r²SCAN run on 4H-SiC, vacancy-S pair (v_C–S_C) (remark: S_C–v_C(+4) may not be converged) finished: binding energy Eb for S_C^{2+} + v_C^{2+} -> (S_C-v_C)^{4+} (positive if bound) = -1.35 eV
HSE run on monoclinic HfO2 [P21/c], C on O's site next to Nb on Hf's site finished: binding energy Eb for EF = Ev + Eg/2 (positive if bound) = 1.29 eV, binding energy Eb for n-type limit, EF = Ec (positive if bound) = -0.47 eV, binding energy Eb for neutral pair from neutral constituents (positive if bound) = 2.11 eV
HSE run on wurtzite GaN [P63mc], Ca on Ga's site next to interstitial Li finished: binding energy Eb for p-type limit, EF = Ev (positive if bound) = 0.28 eV, binding energy Eb for EF = Ev + Eg/2 (positive if bound) = 0.52 eV, binding energy Eb for n-type limit, EF = Ec (positive if bound) = 0.52 eV, binding energy Eb for neutral pair from neutral constituents (positive if bound) = 3.23 eV
r²SCAN run on monoclinic ZrO2, N-Hf pair (N_O–Hf_Zr) (remark: Hf_Zr–N_O(+5) may not be converged) finished: binding energy Eb for Hf_Zr^{0} + N_O^{5+} -> (Hf_Zr-N_O)^{5+} (positive if bound) = 0.09 eV
HSE run on alpha-Al2O3, Zr-C pair (Zr_Al–C_O) (remark: C_O–Zr_Al(+4) may not be converged; the host may rearrange around C_O–Zr_Al(+4)) finished: binding energy Eb for C_O^{3+} + Zr_Al^{+} -> (C_O-Zr_Al)^{4+} (positive if bound) = -1.07 eV
HSE run on A-La2O3, vacancy-Sr pair (v_La–Sr_La) (remark: the host may rearrange around Sr_La–v_La(0); the host may rearrange around v_La(0)) finished: binding energy Eb for Sr_La^{0} + v_La^{0} -> (Sr_La-v_La)^{0} (positive if bound) = 1.20 eV
HSE run on HfZrO4 [Pc], Ga on Hf's site next to Ti on Hf's site, an ordered alloy (remark: some electrons of Ga_Hf–Ti_Hf(-4) may be the host's own; the host may rearrange around Ga_Hf–Ti_Hf(-4)) finished: binding energy Eb for Ga_Hf^{2-} + Ti_Hf^{2-} -> (Ga_Hf-Ti_Hf)^{4-} (positive if bound) = -0.26 eV
HSE run on monoclinic Ga2O3, vacancy-N pair (v_Ga–N_O) (remark: N_O–v_Ga(-4) may not be converged; N_O–v_Ga can rearrange into a lower defect; v_Ga can rearrange into a lower defect) finished: binding energy Eb for n-type limit, EF = Ec (positive if bound) = -1.23 eV
HSE run on c-In2O3, F-C pair (F_i–C_O) (remark: C_O–F_i(+3) can rearrange into a lower defect; C_O–F_i(+3) may not be converged; C_O(+6) may not be converged; F_i can rearrange into a lower defect) finished: binding energy Eb for EF = Ev + Eg/2 (positive if bound) = 1.19 eV
HSE run on alpha-quartz SiO2, silicon–oxygen divacancy (v_Si–v_O) finished: binding energy Eb for EF = Ev + Eg/2 (positive if bound) = 5.05 eV, binding energy Eb for neutral pair from neutral constituents (positive if bound) = 4.97 eV
PBE0 run on ZnGaInO4 [P2/m, no. 10], vacancy-N pair (v_In–N_O), ordered alloy structure (remark: N_O–v_In(+4) may not be converged; N_O(+4) may not be converged; the host may rearrange around v_In(0)) finished: binding energy Eb for N_O^{4+} + v_In^{0} -> (N_O-v_In)^{4+} (positive if bound) = 5.45 eV